Calculated properties

amorphous oxide with a metal composition of In:Ga:Zn = 1:3:6, O atom (bonded to 2 Ga and 1 Zn; 1.77 Å from the defect) at interstitial H (charge +1; as a hydroxyl; nearest metals Zn at 2.3 Å, Zn at 2.4 Å, Zn at 2.5 Å, Ga at 2.8 Å and Zn at 2.8 Å) by r2SCAN (remark: not checked against measurements; a learned potential made the glass; without the cell's charged background, about 0.2 eV higher per unit of positive charge; with the core hole its sign may differ) => ΔE_B(O 1s, initial state) with respect to the pristine-film O average 0.40 eV, initial-state O 1s core-level binding energy shift relative to the same atom in the defect-free structure 0.41 eV
hexagonal La₂O₃, Y at the La position complexed with Y at the La position, charge -1, spin 1/2, about C1 symmetry, nucleus: O with 1 Y at 2.27 Å and 3 La at 2.33 to 2.46 Å, 4.62 Å from the atom with the most spin by r²SCAN on HSE06 geometries (remark: the defect's images may have set the spin's place; in a test radical the isotropic part was over 25% off the all-electron value) => isotropic ¹⁷O hyperfine constant A_iso -4.04 MHz, uniaxial hyperfine constant b of the oxygen-17 nucleus (A∥ = a + 2b) -3.32 MHz
Ni(CH₂CHCH₂)₂* → Ni(CH₂CHCH₂)(CH₂CHCH)* + H* on Ni/Si-terminated NiSi(111) with 5.2 preadsorbed CH₃ per nm², lateral cell area: 1.16 nm² by RPBE//rev-vdW-DF2 (remark: the surface itself rearranges; the layer rearranges into a higher form than its reference, and a lower one may exist; it binds differently on the clean surface) => transition-state destabilization relative to the clean surface, both energies referenced to the gas (positive = less stable) 4.00 eV
amorphous oxide with a metal composition of In:Ga:Zn = 3:2:1, H atom (neighbours In at 1.91 Å (which has 5 O), In at 2.01 Å (5 O), In at 2.43 Å (6 O); nearest O at 2.50 and 2.55 Å; H at 2.17 Å) at an O vacancy holding two H (charge 0; as two H on metals; the missing O was bonded to 2 In and 1 Ga; nearest metals Ga at 2.0 Å, In at 2.0 Å, In at 2.2 Å, Ga at 3.2 Å and Ga at 3.4 Å) by r2SCAN (remark: such values missed their lab check, which had only other elements; a learned potential made the glass) => ²H NMR quadrupolar coupling parameter C_Q 0.047 MHz, asymmetry parameter η of the electric field gradient tensor 0.27
initially bare Cu(110), then modified (added Br: 1.4 per nm²), recoil ejection of Br from the surface, kick along the outward normal to the Br atom, which has 2 Br-Cu bonds to the surface and is outermost, 0.72 nm² cell at 0 K, one trajectory after a recoil of 3.864 eV by r²SCAN molecular dynamics => net potential-energy increase ΔE_p after 17.26 fs 0.60 eV, net potential-energy increase ΔE_p after 37.84 fs 1.50 eV, net potential-energy increase ΔE_p after 62.62 fs 2.26 eV, net potential-energy increase ΔE_p after 87.49 fs 2.71 eV, net potential-energy increase ΔE_p after 122.26 fs 2.95 eV
the gas-phase addition WOF4 + HBr → W(OH)BrF4 by ωB97X-D3(BJ) => activation entropy at 298 K and 1 bar relative to the separated reactants on the singlet surface -141.1 J/(mol K), zero-point vibrational energy contribution to the enthalpy of activation from separated reactants along the singlet path -0.5 kJ mol⁻¹
Hf(CH₃O)₄···Cl pre-reaction complex for gas-phase abstraction leading to Hf(CH₃O)₃(HCHO) + HCl, doublet spin state by ωB97X-D3(BJ) => S − ΣS(free reactants) at 298 K, 1 bar -103.7 J/(mol K), bond length d_Hf–Cl of the additional bond between the two reacting species 2.43 angstrom, MBO(Hf–Cl) for the additional bond between reactants 1 and 2 0.88, q_Hirshfeld (first reactant fragment) 0.28 e, spin density summed over the first reactant's atoms 0.96
zinc-blende ZnS, Cl at the S position, charge +1, atom: S with 4 Zn at 2.29 to 2.36 Å, 3.8 Å from the defect by r²SCAN ΔSCF (remark: such values missed their lab check, which had only other elements) => S 2p BE shift vs. pristine crystal 0.45 eV, initial-state contribution to the S 2p core-level shift relative to the perfect crystal 0.45 eV, ΔE_B(S 2p) due to final-state effects (vs. the pristine host) 0.00 eV
corundum (Al₂O₃), C at the Al position complexed with C at the O position, charge 0, spin 1/2, about C1 symmetry, nucleus: Al with 5 O at 1.83 to 1.98 Å and 1 C at 2.23 Å, 2.23 Å from the atom with the most spin by HSE06 (remark: the isotropic part lacks core polarization) => principal ²⁷Al hyperfine coupling of smallest magnitude 15.2 MHz, ²⁷Al principal hyperfine constant A_ii (middle in magnitude) 15.3 MHz, principal ²⁷Al hyperfine coupling of largest magnitude 29.5 MHz
amorphous oxide with a metal composition of In:Ga:Zn = 2:3:1, O atom (neighbours Ga at 1.85 Å (which has 4 O), Ga at 1.86 Å (4 O), In at 2.13 Å (5 O); 3.92 Å from the defect) at an O vacancy (charge 0; the missing O was bonded to 1 In and 3 Ga; nearest metals In at 1.8 Å, Ga at 2.0 Å, Ga at 2.3 Å, Ga at 2.3 Å and Zn at 3.5 Å), 1 eV smearing, energy calibration from the experimental ZnO peak position by r²SCAN with a full core hole (remark: such values missed their lab check; a learned potential made the glass) => X-ray absorption onset E_onset at the O K edge (0.25 Mb criterion) 532.69 eV, E_centroid (O K-edge XAS, 528–548 eV) 538.45 eV, E_peak (O K-edge XAS, peak 1 of 2) 534.4 eV, position of the 2nd of 2 oxygen K-edge absorption peaks 536.7 eV
aqueous cleavage of the Si-O bond of Si(OH)3-OGe(OH)3 (a cluster model of SiGe's oxide) by OH⁻ with N(CH3)4⁺, 3 extra explicit H2O, [preassociated etchant] = 1 M, associative mechanism by ωB97M-V/C-PCM//B3LYP-D4 (remark: this method missed its lab check) => ΔG‡ at 25 °C (maximum rise in G from the reactants or any prior minimum) 44.2 kJ mol⁻¹, log₁₀(k_TST/s⁻¹) per bond (25 °C, [preassociated etchant] = 1 M) 5.1
YAl₃N₄ (space group Cm, no. 8), Li at the Y position, alloy with ordered site occupancies by r²SCAN with HSE06 band edges (remark: the host's gap may be too narrow; not converged with the cell's size) => ε(-/2-) − E_v 2.12 eV, E_c − ε(-/2-) 1.59 eV
amorphous In-Ga-Zn oxide (In:Ga:Zn = 1:2:1), H atom (neighbours Ga at 1.55 Å (which has 3 O); nearest O at 2.74 and 2.81 Å) at an O vacancy holding one H (charge +1; as H on metal; the missing O was bonded to 1 In and 2 Ga; nearest metals Ga at 1.8 Å, Ga at 2.2 Å, In at 3.3 Å, In at 3.4 Å and Ga at 3.5 Å) by LAK on r²SCAN geometries (remark: such values missed their lab check, which had only other elements; a learned potential made the glass) => ²H NMR quadrupolar coupling parameter C_Q 0.089 MHz, asymmetry parameter η of the electric field gradient tensor 0.04
interstitial Mg in amorphous Ru₅₀Zr₅₀, atom relaxed after insertion at the largest voids, unweighted mean over sites by r2SCAN (remark: not checked against measurements; a learned potential made the glass; some hops end in hardly any well) => saddle-point solution energy of the lowest-barrier hop vs. bulk Mg 1.73 eV
CoSi2 (space group Fm-3m), Re on Si's site, rich limits set by the pure elements or spontaneous vacancies, ignoring other compounds by optB86b-vdW on r²SCAN geometries (remark: not checked against measurements) => Re impurity formation energy in the Co-rich limit, referenced to bulk Re 0.16 eV, Re impurity formation energy in the Si-rich limit, referenced to bulk Re 0.83 eV
gaseous MgCl(OiPr), name: chloro(isopropoxo)magnesium by G0W0@ωB97X-D3(BJ)//ωB97X-D3(BJ) (remark: not checked against measurements) => ionization energy of occupied level 14, counted from the highest, degenerate levels grouped 29.7 eV
zircon-type HfSiO₄, P at the Si position complexed with antisite Si on the Hf sublattice, ground-state structure at each charge state q by HSE06 (remark: not checked against measurements) => defect relaxation volume in charge state +1 at E_F = E_VBM -11.2 Å³, relaxation volume ΔV_rel of the +1 charge state, Fermi energy at the conduction band edge -7.3 Å³, slope of defect formation energy vs. (001) biaxial tensile strain, charge state +1, Fermi level at VBM 358 meV/%, strain derivative of the defect formation energy for uniaxial stress along [100] (tensile strain positive), charge state +1, E_F at the VBM, minimum over defect orientations 121 meV/%, max ∂E_form/∂ε for [100] uniaxial stress, tension positive, maximum taken over orientations, charge state q = +1, ε_F = VBM 219 meV/%
HfZrO4 (space group Pc), C on O's site, on the O site with 2 Hf + 2 Zr neighbours at a mean 2.19 Å, net spin 0 μB at charge +4 and 1 μB at charge +3, in a metastable form at charge +4 by HSE06 + one-dimensional multiphonon theory (remark: it has rearranged away from the named sites; from an extrapolated curve; other routes probably dominate; such values missed their lab check badly, and real capture can be far faster) => σ_n (direct multiphonon, 300 K, q = +4) 2.1e-19 cm², σ_n (direct multiphonon, 150 K, q = +4) 3.9e-20 cm², σ_n (direct multiphonon, 450 K, q = +4) 1.5e-18 cm², electron trapping coefficient at room temperature via direct multiphonon emission, trap charge state +4 prior to capture 1.8e-12 cm³/s, activation energy of the electron capture cross-section near 300 K, charge state +4 0.10 eV
4H-SiC (space group P63mc), Be on Si's site next to P on Si's site, 4H polytype, charge 0, spin 1/2, on the hexagonal site of Si and the quasi-cubic site of Si, about C1 symmetry, nucleus: C with 4 Si at 1.89 to 1.90 Å, 2.96 Å from the atom with the most spin by r²SCAN on HSE06 geometries (remark: in a test radical the isotropic part was over 25% off the all-electron value) => carbon-13 contact hyperfine coupling 16.4 MHz, ¹³C anisotropic hyperfine parameter b (A∥ = a + 2b) 7.28 MHz
clean nickel (111) surface, ordered monolayer of the amine C12H27N (R-NH2 → RNH2*, R = dodecyl), packing density 4.81 molecules/nm², 1 per supercell by optB88-vdW on rev-vdW-DF2 geometries (remark: not checked against measurements) => monolayer formation energy per molecule from the uncoated substrate and the vapor (negative values favorable) -2.17 eV
gaseous SiMe3(iBu), name: isobutyltrimethylsilane by binary-encounter-Bethe (BEB) theory on G0W0 levels//ωB97X-D3(BJ) (remark: not checked against measurements) => peak position of the electron-impact ionization cross section 70 eV
COH(ads) → CO(ads) + H(ads) on Al-terminated Ni₂Al₃(10-11) by rev-vdW-DF2 (remark: this method missed its lab check) => barrier height from the adsorbed reactant to the transition state 1.27 eV
reaction Co(tmeda)Cl2(g) + 3 AlH(CH3)2(g) → CoAl(s) + 2 AlH(CH3)Cl(g) + 4 C2H4(g) + 2 HCN(g) + 11/2 H2(g), tmeda: tetramethylethylenediamine by ωB97M-V with measured sublimation enthalpies and rev-vdW-DF2's formation energy of the solid (remark: this method missed its lab check) => enthalpy of reaction at 298 K 3.83 eV
BaTiO₃ in the perovskite structure with 1 Ca and 1 Hf substituting for Ba and Ti, respectively, per 8 f.u., one quasirandom cell at its zero-stress lattice parameters, R3m space group, pseudocubic axes ordered a ≤ b ≤ c by PBEsol on r²SCAN+rVV10 geometries (remark: this method missed its lab check) => optical dielectric constant along the a axis 5.68, b-axis optical permittivity 5.68, ε^∞_cc 5.68